DFT results

Within DD-RSH-CAM, Ni on Zn's site in MgZnO2 (Pmc21) (an ordered alloy) (remark: this charge state isn't settled) is found to have a minimum Ni–O interatomic distance in charge state 0 of 1.99 Å and a Δr(Ni) from the lattice site, q = 0 of 0.03 Å.